Computed values

## amorphous HfO2 with 6.7 OH per nm², reaction [C8H17S]* + HfCp(NMe2)3 → NMe2* + [C8H17S]Hf(C5H5)(NMe2)2 (HfCp(NMe2)3 = (cyclopentadienyl)tris(dimethylamido)hafnium) at a full inhibitor layer of 1-octanethiol (bound by OctSH + OH* → C8H17S* + H2O; 4.2 per nm²), less one molecule per cell,, 1.19 nm² cell, gas at 10 Pa
transition-state theory on rev-vdW-DF2//r2SCAN+rVV10 results
remark: not checked against measurements; from a constrained structure, not a true saddle; one patch of a glass that a learned potential made; the separated products may be too high; with estimated vibrations
log10 of the site-normalized net reaction rate in s⁻¹ at 150 °C, with competing channels neglected: -15.2
log10 of the site-normalized net reaction rate in s⁻¹ at 250 °C, with competing channels neglected: -13.7
log10 of the site-normalized net reaction rate in s⁻¹ at 350 °C, with competing channels neglected: -12.6

## W (110), bare, reaction Hf(NMe2)4 → C8H23HfN4* + H* (by C-H scission; Hf(NMe2)4 = tetrakis(dimethylamido)hafnium) at a full inhibitor layer of aniline (bound by aniline → C6H6N* + ½ H2; 2.7 per nm²), 1.48 nm² supercell, gas pressure 10 Pa
transition-state theory on rev-vdW-DF2//r2SCAN+rVV10 results
remark: not checked against measurements; an unconfirmed saddle; assumes that the H is carried off; the inhibitors move aside, over an unknown barrier; with estimated vibrations
log10 of the site-normalized net reaction rate in s⁻¹ at 150 °C, with competing channels neglected: -9.3
log10 of the site-normalized net reaction rate in s⁻¹ at 250 °C, with competing channels neglected: -8.9
log10 of the site-normalized net reaction rate in s⁻¹ at 350 °C, with competing channels neglected: -8.5

## Ru (0001), bare, reaction Ru(tmm)(CO)3 → C7H5O3Ru* + H* (by C-H scission; Ru(tmm)(CO)3 = tricarbonyl(trimethylenemethane)ruthenium) at a full inhibitor layer of hexafluoroacetylacetone (enol) (bound by Hhfac → C5HO2F6* + ½ H2; 2.5 per nm²), 1.57 nm² supercell, gas pressure 10 Pa
transition-state theory on rev-vdW-DF2//r2SCAN+rVV10 results
remark: not checked against measurements; assumes that the H is carried off; the inhibitors move aside, over an unknown barrier; with estimated vibrations
log10 of the site-normalized net reaction rate in s⁻¹ at 150 °C, with competing channels neglected: -14.8
log10 of the site-normalized net reaction rate in s⁻¹ at 250 °C, with competing channels neglected: -12.2
log10 of the site-normalized net reaction rate in s⁻¹ at 350 °C, with competing channels neglected: -10.4

## clean (100)-oriented TiN surface, reaction Co(CO)3(NO) → O* + C3CoNO3* at a full inhibitor layer of butanethiol (bound by BuSH → C4H9S* + ½ H2; 5.6 per nm²), 1.78 nm² supercell, gas pressure 10 Pa
transition-state theory on r2SCAN+rVV10 results
remark: not checked against measurements; a higher saddle may lie on the way; an unconfirmed saddle; its electronic state is in doubt; the inhibitors move aside, over an unknown barrier; the reference layer relaxed to a lower form; with estimated vibrations
log10 of the site-normalized net reaction rate in s⁻¹ at 150 °C, with competing channels neglected: -26.4
log10 of the site-normalized net reaction rate in s⁻¹ at 250 °C, with competing channels neglected: -21.8
log10 of the site-normalized net reaction rate in s⁻¹ at 350 °C, with competing channels neglected: -18.8

## amorphous SiO2 with 4.1 OH per nm², reaction AlHMe2 → AlC2H6* + H* (AlHMe2 = hydridodimethylaluminium) at a full inhibitor layer of (dimethylamino)trimethylsilane (bound by SiMe3(NMe2) + H* → SiC3H9* + C2H7N; 2.8 per nm²), less one molecule per cell,, 1.45 nm² cell, gas at 10 Pa
transition-state theory on HSE06-D3(BJ)//r2SCAN+rVV10 results
remark: not checked against measurements; one patch of a glass that a learned potential made; the product can fall back, so it assumes a further step that takes 1 s; the slab has a lower form; with estimated vibrations
log10 of the site-normalized net reaction rate in s⁻¹ at 150 °C, with competing channels neglected: -0.4
log10 of the site-normalized net reaction rate in s⁻¹ at 250 °C, with competing channels neglected: -1.6
log10 of the site-normalized net reaction rate in s⁻¹ at 350 °C, with competing channels neglected: -3.6